DFT results

| Formula | Case | Method | Remark | Specific resistance added to the clean boundary's [fΩ m²] | Specific resistance [fΩ m²] | Mean electron reflection probability [%] | Landauer conductance per area [×10¹⁵ S/m²] |
|---|---|---|---|---|---|---|---|
| silver at a Σ7 (321)[-111] symmetrical tilt grain boundary in face-centered cubic iridium | Ir-site substitution, solute areal density 1.21 nm⁻² | PBEsol + Landauer transport | the same calculation in r2SCAN missed its lab check on pure metals' clean boundaries; may not be converged | -0.004 | 0.720 | 59.2 | 0.8228 |
| Ru substitutionals on Ti sites at the (131) TB in C54 TiSi2 | 1.37 solute atoms per nm², axes named a < b < c | LAK + Landauer transport | the same calculation in r2SCAN missed its lab check on pure metals' clean boundaries; may not be converged | 0.020 | 1.93 | 54.8 | 0.2840 |
| substitutional Mn on the Al sublattice at the Σ3 (112)[1-10] symmetric tilt boundary in L12 Al3Sc | areal solute density 1.22 atoms/nm² | LDA + Landauer transport | the same calculation in r2SCAN missed its lab check on pure metals' clean boundaries; what a magnetic solute adds depends strongly on the functional; may not be converged | 0.080 | 1.81 | 50.5 | 0.2787 |
| Mn replacing Si at a (111) twin boundary in NiSi (MnP-type) | areal solute density 0.88 atoms/nm² | r2SCAN + Landauer transport | this method missed its lab check on pure metals' clean boundaries; the solute hardly binds there; the solute's site lies off the boundary plane; what a magnetic solute adds depends strongly on the functional; may not be converged | 0.040 | 1.59 | 49.3 | 0.3103 |
| Cl at the Σ5 (210)[001] symmetric tilt grain boundary in bcc W | substituting for W, 1.11 solute atoms per nm² | LAK + Landauer transport | the same calculation in r2SCAN missed its lab check on pure metals' clean boundaries; may not be converged | 0.050 | 1.65 | 55.2 | 0.3350 |
| Si at the (21-31) twin boundary in hcp Ru | substituting for Ru, 3.21 solute atoms per nm² | PBEsol + Landauer transport | the same calculation in r2SCAN missed its lab check on pure metals' clean boundaries; the solute changed the boundary's structure; may not be converged | 0.217 | 0.984 | 59.7 | 0.6066 |
| zinc at a Σ7 (321)[-111] symmetrical tilt grain boundary in face-centered cubic rhodium | Rh-site substitution, solute areal density 3.7 nm⁻² | r2SCAN + Landauer transport | this method missed its lab check on pure metals' clean boundaries; may not be converged | -0.020 | 0.483 | 52.8 | 1.092 |
| Ag substituting for Cu at the Σ5 (310)[001] symmetric tilt grain boundary in θ-CuAl2 | areal solute density 1.1 atoms/nm² | PBEsol + Landauer transport | the same calculation in r2SCAN missed its lab check on pure metals' clean boundaries; may include another fault beside the boundary; may not be converged | 0 | 0.448 | 30.0 | 0.6698 |
| Mn-substituted Σ5 (210)[001] STGB (Ni site) of CsCl-type NiAl | areal solute density 5.45 atoms/nm² | LDA + Landauer transport | the same calculation in r2SCAN missed its lab check on pure metals' clean boundaries; the solute changed the boundary's structure; what a magnetic solute adds depends strongly on the functional; may not be converged | 0.106 | 0.880 | 47.4 | 0.5386 |